{"compound": "single copper adatom on copper (100) with silicon on a quarter of the top-layer lattice sites", "method": "transition-state theory on PBEsol with r²SCAN+rVV10's prefactor", "remark": "not checked against measurements; the added element's arrangement is assumed", "rate constant k_hop(25 °C) per path, easiest direction [s⁻¹]": 0.026, "rate constant k_hop(100 °C) per path, easiest direction [s⁻¹]": 19, "rate constant k_hop(250 °C) per path, easiest direction [s⁻¹]": 34000, "rate constant k_hop(400 °C) per path, easiest direction [s⁻¹]": 2.2e+06}